A substitutional Cd atom in rhombohedral Sb (space group R-3m, rhombohedral) (1 in 32) was studied in SevenNet-l3i5 (machine-learned potential), where its substitutional energy equals 0.08 eV. Within revPBE, a substitutional F impurity at the O site (site 3 of 4) in monoclinic Lu1 O7 Sc1 Si2 (space group C2, monoclinic) (1 in 21) (remark: doubtful: it includes the strain energy of another functional's geometry) is found to have a substitutional energy of 2.31 eV. A substitutional P impurity at the S site (site 2 of 2) in trigonal S1 Se1 Sn1 (space group P3m1, trigonal) (1 in 8) was studied in PBEsol+D3(BJ) (remark: doubtful: it includes the strain energy of another functional's geometry), where its substitutional energy equals 1.80 eV. Within PET-OMat-S (machine-learned potential), a substitutional Nb impurity at the Ti site in tetragonal N1 Ti1 (space group I4/mmm, tetragonal) (under +2.25% of biaxial strain in the (001) plane, 1 in 16) is found to have a substitutional energy of 1.58 eV. A substitutional P impurity at the S site in trigonal ordered GaTe0.25Se0.5S0.25 (space group P3m1, trigonal) (1 in 4) was studied in PET-OMat-S+D3(BJ) (machine-learned potential), where its substitutional energy equals 1.30 eV. A substitutional P impurity at the S site (next to 3 Hf) in trigonal ordered Hf0.5Zr0.5S2 (space group P-3m1, trigonal) (under +1.5% of biaxial strain in the (0001) plane, 1 in 16) was studied in PET-OMat-S+D3(BJ) (machine-learned potential), where its substitutional energy equals 2.79 eV. A substitutional Mn impurity at the Ni site in tetragonal Al4 Ni1 Zn1 (space group I422, tetragonal) (1 in 4) was studied in r²SCAN (remark: doubtful: it includes the strain energy of another functional's geometry), where its substitutional energy equals 1.18 eV. Within MACE-MPA-0 (machine-learned potential), a substitutional C impurity at the N site (site 1 of 2) in trigonal N1 Nb1 Ta1 (space group P31m, trigonal) (1 in 9) is found to have a substitutional energy of 1.14 eV. A substitutional Li atom in beta-La (1 in 27) was studied in r2SCAN+SOC (remark: doubtful: it includes the strain energy of another functional's geometry), where its substitutional energy equals 0.19 eV. Within PET-OMAD-S (machine-learned potential), a substitutional Ag impurity at the Cd site in monoclinic ordered CdAs0.5P1.5 (space group C2, monoclinic) (1 in 8) is found to have a substitutional energy of 0.36 eV. A substitutional Sb impurity at the Se site in trigonal Hf3 S4 Se2 (space group P-3m1, trigonal) (1 in 8) was studied in MACE-MPA-0+D3(BJ) (machine-learned potential), where its substitutional energy equals 2.31 eV. Within r2SCAN+D3(BJ), Re substituting for Mo (next to 5 S and 1 Se) in WMoS3Se (space group Cm) (1 in 4) is found to have a substitutional energy of 1.92 eV.